the gas-phase dissociative electron attachment e⁻ + SiF4(py) → SiF3(py)⁻ (as loosely held pieces) + F, py: pyridine by ωB97M-V//ωB97X-D3(BJ) (remark: not checked against measurements) → Eth (thermochemical, 0 K) 4.46 eV
CH3C(C)C* → CH2C(C)C* + H* on Ni(111) by r2SCAN+rVV10//rev-vdW-DF2 (remark: not checked against measurements) → ΔEr (each adsorbed species calculated separately) 0.79 eV
a-In–Ga–Zn–O with cation ratio In:Ga:Zn = 4:2:3, metal with the most spin at an O vacancy (charge +1) by r2SCAN meta-GGA (remark: not checked against measurements; a learned potential made the glass; this method's Ga and In couplings were 30 to 70% too small in two measured radicals; the isotropic part lacks core polarization; such forms are almost never the stable ones; some sites may ionize in a larger cell) → isotropic ⁶⁹Ga hyperfine coupling (mean over 8 sites where that is Ga) 1729 MHz, isotropic ⁶⁹Ga hyperfine coupling (lowest of 8 sites where that is Ga) 577 MHz, isotropic ⁶⁹Ga hyperfine coupling (highest of 8 sites where that is Ga) 2804 MHz, scatter (1σ) of the isotropic ⁶⁹Ga hyperfine coupling (over 8 sites where that is Ga) 744 MHz
a-In–Ga–Zn–O with cation ratio In:Ga:Zn = 2:1:2, O atom (bonded to 2 In and 1 Zn; 3.79 Å from the defect) at interstitial H (charge -1; as H on metal; nearest metals Zn at 1.8 Å, In at 1.9 Å, Zn at 2.4 Å, In at 3.3 Å and Zn at 3.4 Å) by r2SCAN meta-GGA (remark: not checked against measurements; a learned potential made the glass; usually not the lowest form at this charge; without the cell's charged background, about 0.2 eV higher per unit of positive charge; with the core hole its sign may differ) → initial-state O 1s core-level shift (CLS) from the mean O binding energy in the defect-free film -0.99 eV, initial-state O 1s core-level binding energy shift relative to the same atom in the defect-free structure -0.18 eV
amorphous SiO2 surface bearing 4.1 OH groups per nm², reaction O-H* + APTES → O-Si(OEt)2(C3H8N)* + EtOH (APTES = (3-aminopropyl)triethoxysilane), 1.45 nm² cell, gas at 10 Pa by transition-state theory on optB88-vdW//r2SCAN+rVV10 (remark: r2SCAN+rVV10 missed its lab check on sticking probabilities; a lower path may exist; one patch of a glass that a learned potential made; the slab has a lower form; with estimated vibrations) → log10 of the site-normalised net rate (s⁻¹) at 150 °C, parallel reactions not considered -2.0, log10 of the site-normalised net rate (s⁻¹) at 250 °C, parallel reactions not considered 0.8, log10 of the site-normalised net rate (s⁻¹) at 350 °C, parallel reactions not considered 0.9, log10 of the site-normalised net rate (s⁻¹) at 450 °C, parallel reactions not considered 0.1
amorphous InGaZnO4 of low density (4.75 g/cm³), O atom (bonded to 2 In and 2 Zn at 1.92 to 2.46 Å), defect-free, quenched sample 2 by r2SCAN with semicore states (remark: such values missed their lab check; a learned potential made the glass) → ¹⁷O QCC (C_Q) 3.68 MHz
the reaction SiCl2OH* → SiCl2* + OH* on Si-terminated Mo3Si(110) by optB88-vdW//rev-vdW-DF2 (remark: not checked against measurements) → ΔEr (each adsorbed species calculated separately) 0.40 eV
clean Ru(0001) surface, surface Ru atom (bonded to 9 Ru, and to O of the adsorbate; 0.1 Å above the adsorbate-free surface's top heavy atom) beside the adsorbed product of the step MoOCl4 → MoOCl3* + Cl*, coverage 0.99 per nm² by RPBE ΔSCF on r2SCAN+rVV10 geometries (remark: its lab check passed, but had no case like this; the product may have lower forms) → ruthenium 3d5/2 electron binding energy below the Fermi level after calibration against a single experimental peak 279.93 eV, Ru 3d5/2 BE shift from the substrate signal -0.07 eV